Simulation summary

Q: What does PBE0@PBE give for Cd3SeTe2 (space group Cm) (+1% uniaxial strain along [001])?
A: The computed smallest direct gap is 1.944 eV.

Q: What does LAK give for Al2BiLaO6 (space group I-42m) (remark: doubtful)?
A: The hole mass (harmonic mean over directions) is 1.355 m_e.

Q: What does DFT-r2SCAN give for V3MnF14 (space group C2/m)?
A: The largest spin moment on one atom is 4.510 μB.

Task: estimate the DFT (LDA) result for ScV2N2Br (space group P-6m2) (remark: doubtful: it includes the strain energy of another functional's geometry).
Answer: formation energy -1.27 eV per atom

Task: estimate the PBE+D3(BJ) result for Hg2PI (space group R3m).
Answer: formation energy -0.09 eV per atom

Q: What does HSE06@PBE give for elpasolite (dipotassium sodium hexafluoroaluminate) (+1.5% equibiaxial strain in (111))?
A: The computed band gap is 8.93 eV.

Task: estimate the PET-OMat-S (machine-learned potential) result for TiWRuPt (space group P4mm).
Answer: lowest optical phonon at the zone centre (negative if imaginary) 93.65 cm⁻¹

Q: What does GLLB-SC give for ZnSrSe2 (space group P3m1) (pressurized to 0.5 GPa)?
A: The electron effective mass is 0.17 electron masses.

Q: What does DFT-PBE give for monoclinic lithium sulfate (-1% uniaxial strain parallel to [010])?
A: The longest distance from O to its first shell of neighbours is 1.494 Å and the mean transverse strain is 0.326 %.

Task: estimate the DFT-HSE06 result for ZnMgSSe (space group P3m1).
Answer: computed smallest direct gap 2.967 eV

Task: estimate the MACE-MPA-0 (machine-learned potential) result for Bi3Ba2KO9 (space group P-3m1).
Answer: volume 16.7 Å³ per atom

Task: estimate the HSE03 result for Al2InScN4 (space group P3m1) (pressurized to 3 GPa).
Answer: computed band gap 2.55 eV

Task: estimate the DFT-PBEsol result for ZnNi2C (space group Fm-3m).
Answer: density 8.279 g/cm³, mean distance to the nearest neighbour 2.332 Å, lattice constant a 5.386 Å and mean distance from the C site to its 8 nearest neighbours 2.332 Å

Q: What does DFT (LDA) give for Li2CdSnS4 (space group Pmn21) (+1.2% biaxial strain in the (001) plane)?
A: The computed smallest direct gap is 1.761 eV.
Experiment gives unstrained Li2CdSnS4 (Pmn21) an optical gap of 3.26 eV (diffuse-reflectance spectroscopy).

Task: estimate the MACE-MPA-0 (machine-learned potential) result for Hg8CdMgSe10 (space group P3m1).
Answer: shear modulus (Hill average) 12.88 GPa, Young's modulus (Hill average) 34.87 GPa, elastic constant C11 57.91 GPa, elastic constant C12 34.92 GPa, elastic constant C13 26.38 GPa and elastic constant C33 66.53 GPa

Q: What does rVV10 give for Mo3CrS4Se4 (space group P3m1) (-1.6% uniaxial strain along [11-20])?
A: The volume is 19.3 Å³ per atom.

Q: What does DFT-PBE give for Zn4MgO5 (space group R-3m)?
A: The lowest optical phonon at the zone centre (negative if imaginary) is 75.37 cm⁻¹.

Q: What does vdW-DF-C09 give for SnLi3C2 (space group Imm2)?
A: The computed band gap is 0.16 eV.

Task: estimate the DFT-PBEsol result for NbTa2C3 (space group P-6m2) (uniaxially strained by -3% along [0001], zero transverse strain) (remark: doubtful: the k-mesh, or the interpolation on it, may be too coarse).
Answer: energy relative to the unstrained cell 27.08 meV/atom and uniaxial stress, positive in tension -24.54 GPa

Task: estimate the DFT-r2SCAN result for Na6AsPO8 (space group P23) (pressurized to 2.5 GPa) (remark: doubtful).
Answer: hole mass (harmonic mean over directions) 4.536 m_e

Q: What does DFT-PBEsol give for a sheet of W2SeTe3 (remark: doubtful)?
A: The electron affinity is 3.70 eV.

Q: What does CHGNet 0.3.0 (machine-learned potential) give for CSi2 (space group P3m1)?
A: The elastic constant C11 is 180.8 GPa, the elastic constant C12 is 108.7 GPa, the elastic constant C13 is 100.9 GPa, the elastic constant C33 is 291.1 GPa and the elastic constant C44 is -0.33 GPa.

Task: estimate the PET-MAD-S 1.6 (machine-learned potential) result for TiMoIr3Co3 (space group P-4m2) (+2% biaxial strain in the (001) plane, other dimensions held).
Answer: energy relative to the unstrained cell 18.19 meV/atom and mean in-plane stress, positive in tension 10.79 GPa

Task: estimate the WC result for TiHfSrBaO6 (space group F-43m).
Answer: formation energy -3.34 eV per atom